Simulation summary

Within r2SCAN+rVV10, In-doped layered hexagonal AlN (33.3% of cation sites, layers held flat) (fully relaxed, single Al32In16N48 SQS) (remark: the same calculation in HSE06 missed its lab check) is found to have a computed energy band gap (counting any defect levels) of 1.9 eV.
the Si(CH3)3(OC(CH3)(CHC(CH3)(O)))/Cu(111) adsorption system was studied in rev-vdW-DF2, where its ΔZPE_ads equals 0.02 eV, its net Bader charge of the adsorbate equals -0.04 e, its ΔΦ upon adsorption (1 adsorbate per 1.41 nm²) equals -1.19 eV and its highest harmonic wavenumber of the adsorbate equals 3068 cm^-1.
an M-phase (P21/c) ZrO2 (-111) film with 6 layers of metal ions and vacuum on both sides (with 2 adsorbed H2O per face in a 44 Å² surface unit cell) was studied in one-shot HSE06 on r2SCAN+rVV10 orbitals and geometries (remark: the same calculation in r2SCAN+rVV10 missed its lab check), where its surface energy γ (mean of both faces, relative to the crystal and free H2O at 0 K) equals 0.2 J/m2 and its energy of adsorption on the initially bare film, per H2O (negative when energetically favoured) equals -1.140 eV.
Within HSE06, oxygen interstitial (O_i) in amorphous In-Ga oxide with In:Ga = 2:1 (at a site where it rests at charge 0 as a peroxide ion, with O bonded to In at 2.14 Å, In at 2.15 Å, and O bonded to In at 2.27 Å, In at 2.28 Å, In at 2.63 Å, Fermi level at the conduction band minimum, against ½O2) (remark: a learned potential made the glass; not checked against measurements, and a related check on crystals missed; one site in one model) is found to have a charged-state formation energy (q = -2) of -0.49 eV.
monoclinic (P21/c) ZrO2 with Gd on 6.25% of the cation sites and compensating vacancies on 1.56% of the O sites (clamped to the polar phase's (001) plane at +3% biaxial strain, in its own lowest orientation, one quasi-random Zr30Gd2O63 cell) was studied in r²SCAN (remark: not checked against measurements), where its pseudocubic lattice parameter, shortest axis equals 5.159 Å, its intermediate pseudocubic lattice constant equals 5.252 Å and its largest pseudocubic lattice parameter equals 5.451 Å.
A C atom (bonded to 3 H and Zn; one of 2 alike) of intact adsorbed ZnMe2 on bare RuAl(110) (coverage 1.00 per nm²) was studied in r2SCAN+rVV10 (remark: at best metastable, as a reacted form is lower), where its shortest C–H bond equals 1.09 Å, its d_max(C–H) equals 1.10 Å, its C-Zn bond distance equals 1.99 Å and its height along the surface normal, measured from the adsorbate-free slab's topmost heavy atom equals 2.7 Å.
IrSn2 in Fm-3m (r2SCAN-optimized geometry) was studied in r2SCAN + Boltzmann transport with a constant mean free path (remark: this method missed its lab check), where its apparent Hall density at T = 295 K based on the magnitude of the average RH equals 2.15 ×10²² cm⁻³ and its Hall mobility μH at 295 K per nanometer of mean free path equals 2.41 cm²/Vs.
Within BEEF-vdW on rescaled rev-vdW-DF2 geometries, Al_Rh in RhSi(011) (structure type MnP, Si termination, depth 0.5 Å) (b < a < c setting) (remark: the same calculation in rev-vdW-DF2 missed its lab check on pure metals) is found to have an Al-for-Rh substitution energy vs. solid aluminum and rhodium of 1.52 eV and a segregation energy relative to the equivalent site 3.3 Å below the surface (negative if this site is favored) of 0.05 eV.